DFT results

Q: What does GGA-PBE give for ordered MgZr0.5Ti0.5S3 (space group R3) (ε_[11-20] = -2%, uniaxial)?
A: The mean ε_trans is 0.639 %.

Task: estimate the PBE+D3(BJ) result for MoS2Te2V (space group P3m1) (ε_[1-100] = +1.5%, uniaxial).
Answer: mean ε_trans -0.271 %

Q: What does GGA-PBEsol give for Al2N3Sc (space group P3m1) (ε_[1-100] = +3%, uniaxial)?
A: The mean ε_trans is -0.943 %.

Q: What does GGA-PBE give for ordered Ge0.125Si0.875C (space group R3m) (ε_[0001] = -2%, uniaxial)?
A: The mean ε_trans is 0.198 %.

Q: What does GGA-PBEsol give for CdZnSeTe (space group P3m1) (+1.6% uniaxial strain along [11-20])?
A: The mean ε_trans is -0.517 %.

Q: What does GGA-PBEsol give for AsHLi4 (space group I41/a) (ε_[001] = -0.75%, uniaxial)?
A: The mean ε_trans is 0.223 %.

Q: What does r²SCAN give for La2YAl3O9 (space group P-3m1) (-0.8% uniaxial strain along [11-20])?
A: The mean ε_trans is 0.173 %.

Q: What does r²SCAN give for Zn8S5Se3 (space group P3m1) (+2% uniaxial strain along [1-100])?
A: The mean ε_trans is -0.549 %.

Task: estimate the PBE+D3(BJ) result for ordered Hf0.5Zr0.5S2 (space group P-3m1) (ε_[1-100] = -0.8%, uniaxial).
Answer: mean ε_trans 0.140 %

Task: estimate the r²SCAN result for MoRu3 (space group P3m1) (ε_[0001] = +1%, uniaxial).
Answer: mean ε_trans -0.226 %

Task: estimate the GGA-PBEsol result for Co5MnNi4 (space group P3m1) (ε_[1-100] = -1.5%, uniaxial).
Answer: mean ε_trans 0.447 %

Task: estimate the GGA-PBEsol result for PdNiSi2 (space group P21) (-1.5% uniaxial strain along [001]) (remark: doubtful).
Answer: mean ε_trans 0.592 %

Q: What does GGA-PBEsol give for tetragonal SrTiO3 (space group I4/mcm) (-1% uniaxial strain along [001])?
A: The mean ε_trans is 0.291 %.

Q: What does GGA-PBE give for Cl6InLiTl2 (space group P-3m1) (ε_[0001] = +1%, uniaxial)?
A: The mean ε_trans is -0.014 %.

Task: estimate the GGA-PBEsol result for GeSi2 (space group P3m1) (+2% uniaxial strain along [0001]).
Answer: mean ε_trans -0.321 %

Task: estimate the GGA-PBEsol result for CrHfN3Ti (space group P3m1) (ε_[0001] = +2.4%, uniaxial).
Answer: mean ε_trans -0.607 %

Task: estimate the r²SCAN result for HfN5Nb2Zr2 (space group R3m) (ε_[0001] = -0.5%, uniaxial).
Answer: mean ε_trans 0.176 %

Task: estimate the GGA-PBEsol result for ordered Ga0.5Al0.5N (space group P3m1) (ε_[1-100] = +1%, uniaxial).
Answer: mean ε_trans -0.243 %

Task: estimate the DFT-LDA result for N5NbTi4 (space group R-3m) (ε_[0001] = +3%, uniaxial).
Answer: mean ε_trans -0.843 %

Q: What does PBE+D3(BJ) give for ordered MoS1.5Te0.5 (space group P3m1) (ε_[0001] = +3%, uniaxial)?
A: The mean ε_trans is -0.122 %.

Q: What does GGA-PBEsol give for C4Ta5Ti3 (space group P3m1) (ε_[0001] = -1%, uniaxial)?
A: The mean ε_trans is 0.223 %.

Task: estimate the r²SCAN result for IrRh2Sn (space group I4/mmm) (ε_[001] = +2.4%, uniaxial).
Answer: mean ε_trans -0.783 %

Task: estimate the GGA-PBE result for AlGa5N6 (space group P31m) (ε_[11-20] = -2%, uniaxial).
Answer: mean ε_trans 0.477 %

Task: estimate the GGA-PBEsol result for ordered InSb0.8As0.2 (space group R3m) (ε_[0001] = -3%, uniaxial).
Answer: mean ε_trans 0.774 %